Within r2SCAN meta-GGA, an In atom (bonded to 5 O and 1 H; to 6 O without the defect; 1.95 Å from the defect) at an O vacancy holding two H (charge 0; as two H on metals; the missing O was bonded to 1 In and 2 Ga; nearest metals Ga at 2.1 Å, In at 2.1 Å, Ga at 2.4 Å, Ga at 3.2 Å and In at 3.7 Å) in amorphous phase of In-Ga-Zn-O with 3:2:1 cation stoichiometry (remark: such values missed their lab check, which had only other elements; a learned potential made the glass) is found to have a ¹¹⁵In NQCC (C_Q) of 148 MHz and a ηQ of 0.51.

A surface Al atom (bonded to 3 N, and to O of the adsorbate; 1.8 Å below the adsorbate-free surface's top heavy atom) beside intact adsorbed H2O on (0001)-oriented AlN with three-quarters of a monolayer of fluorine atoms, referenced to the topmost aluminum layer (areal coverage of 1.00 per square nanometer) was studied in r2SCAN ΔSCF on r2SCAN+rVV10 geometries (remark: its lab check passed, but had no case like this; the slab has an unscreened polarization field; the slab's own field lowers the top's lines by roughly 0.55 eV against the substrate's; a bond of the surface opens), where its ΔEB(Al 2p3/2) relative to the substrate line equals 0.29 eV and its Al 2p3/2 initial-state shift vs. the substrate line equals -0.04 eV.

Within r2SCAN meta-GGA, decohesion between adjacent (100) planes in Pt3Ti (space group #221) (Cu₃Au-type, interplanar spacing 1.96 Å at the cut, Pt/Ti mixed layer exposed on one fracture surface, Pt layer on the other) (remark: not checked against measurements) is found to have a relaxed cleavage energy (sum over both faces, 1×1 cell) of 4.66 J m⁻², a rigid decohesion energy (sum over both surfaces, no relaxation) of 4.94 J m⁻², a peak tensile stress in unrelaxed cleavage of 34.8 GPa, a crack opening at the maximum of the traction–separation curve of 0.6 Å and a rigid W_sep per broken bond of 0.59 eV.

inward migration of H at Al-terminated γ-TiAl(110) (indices of the four-atom cell, 1.5 H atoms/nm², from its most stable site up to 2.15 Å deep to that 2.15 to 5 Å deep, no tunneling) was studied in r2SCAN+rVV10 + harmonic transition-state theory on rescaled rev-vdW-DF2 geometries and vibrations (remark: not checked against measurements; the slab may have a lower magnetic state), where its base-10 logarithm of the rate constant in s⁻¹ at 200 °C equals 6.8, its base-10 logarithm of the rate constant in s⁻¹ at 300 °C equals 7.8 and its base-10 logarithm of the rate constant in s⁻¹ at 400 °C equals 8.6.

Within HSE06 hybrid DFT, S on O's site next to a vacancy of Zn in wurtzite ZnO (space group P63mc) (in its lowest form at each charge) (remark: not checked against measurements) is found to have an Ω_rel at q = 0 of 4.8 Å³, a strain derivative of the formation energy in charge state 0 under tensile biaxial strain in the (001) plane of -81 meV/%, a strain sensitivity of the defect formation energy under [100] uniaxial tensile stress, signed minimum over orientations (q = 0) of -39 meV/% and a strain sensitivity of the defect formation energy under [100] uniaxial tensile stress, signed maximum over orientations (q = 0) of -15 meV/%.

The reaction Si-C + CH3OH → Si-OCH3 + H-C of one molecule with one Si-C bond in hydrogenated amorphous SiC with 42 atomic percent hydrogen (simulated as Si40C44H60) (for one 1.88 Å bond chosen for a low-energy transition state, attacked Si bonded to 4 C, leaving C bonded to 4 Si at 85°, 119° and 137° to that bond) was studied in PBE0-D3(BJ) on r2SCAN+rVV10 geometries (remark: not checked against measurements; the glass is a bond-switching model), where its E(pre-reaction complex) − E(empty glass) − E(free molecule) equals -0.28 eV.

Within r2SCAN meta-GGA, a Zn atom (with a share of the trapped electrons; neighbours O at 1.96, 2.05 and 2.19 Å; nearest metal Zn at 2.64 Å; 1.65 Å from the defect) at an O vacancy (charge 0; the missing O was bonded to 4 Zn; nearest metals Zn at 1.6 Å, Zn at 1.7 Å, Zn at 1.7 Å, Zn at 2.0 Å and Zn at 3.1 Å) in amorphous gallium-zinc oxide (1:5 Ga:Zn) (remark: such values missed their lab check; a learned potential made the glass) is found to have a ⁶⁷Zn C_Q of 18.9 MHz and a ηQ of 0.67.

CH3CHCH2 on the (111) surface of platinum was studied in optB88-vdW//rev-vdW-DF2 (remark: the same calculation in rev-vdW-DF2 missed its lab check on binding energies), where its harmonic Gibbs free energy of adsorption at 10 Pa and 200 °C equals -0.14 eV, its harmonic Gibbs free energy of adsorption at 10 Pa and 300 °C equals 0.13 eV and its harmonic Gibbs free energy of adsorption at 10 Pa and 400 °C equals 0.40 eV.

Si2H6* + Cl* -> SiH3SiH2* + HCl* on Si/Ti-terminated Ti5Si3 (0001) was studied in rev-vdW-DF2 (remark: the program warned about an electronic state; a much lower path may exist), where its length of the breaking Si-H bond in the transition state equals 1.97 Å, its dTS(H-Cl), forming bond equals 1.43 Å, its abs(ν_imag) at the TS, rigid slab equals 555 cm^-1, its net atomic Bader charges summed over the adsorbate in the transition state equals -0.97 e and its ZPE correction to Ea,fwd equals -0.07 eV.

The reaction N-ZrCl2(NH2)* + NH3 → N-ZrCl(NH2)2* + HCl (co-reactant's ligand exchange; following N-H* + ZrCl4 → N-ZrCl3* + HCl and then N-ZrCl3* + NH3 → N-ZrCl2(NH2)* + HCl; the grafted Zr is bonded to one N and three NH2 of the surface) on β-Si3N4(0001) surface with 6.0 NH2/nm² and 6.0 NH/nm² (cell area 1.50 nm²) was studied in transition-state theory on RPBE//r2SCAN+rVV10 (remark: r2SCAN+rVV10 missed its lab check on barriers; the products lie above the transition state), where its log_10 r for barrier crossing from the gas phase (r in s⁻¹ per unoccupied site, p = 1 Torr, T = 100 °C) equals -13.3, its log_10 r for barrier crossing from the gas phase (r in s⁻¹ per unoccupied site, p = 1 Torr, T = 200 °C) equals -10.1, its log_10 r for barrier crossing from the gas phase (r in s⁻¹ per unoccupied site, p = 1 Torr, T = 300 °C) equals -8.0, its log_10 r for barrier crossing from the gas phase (r in s⁻¹ per unoccupied site, p = 1 Torr, T = 400 °C) equals -6.6, its log10(kf/s⁻¹) at 100 °C starting from the adsorbed pre-reaction complex equals -6.4 and its log10(kf/s⁻¹) at 200 °C starting from the adsorbed pre-reaction complex equals -2.7.

the reaction Zr(CH3CH(CH2)CH3)Cp2Cl* → ZrCp2Cl* + CH3CH(CH2)CH3* on Al-terminated D023-ZrAl3(110) was studied in harmonic transition-state theory on RPBE//rev-vdW-DF2 (remark: the saddle is mainly another motion than the bond's breaking), where its decadic logarithm of the forward rate coefficient in s⁻¹ at 200 °C equals 3.5, its decadic logarithm of the forward rate coefficient in s⁻¹ at 300 °C equals 5.0, its decadic logarithm of the forward rate coefficient in s⁻¹ at 400 °C equals 6.0 and its lg(k_rev/s⁻¹) at 300 °C, site-normalised, unit coverages equals -1.2.

Within r2SCAN+rVV10, a single Co adatom on two layers of pseudomorphic Ni on Co(0001) (remark: this method missed its lab check on metal adatoms; the added element's arrangement is assumed) is found to have an adsorption energy referenced to the isolated gas-phase atom (negative if bound) of -3.677 eV.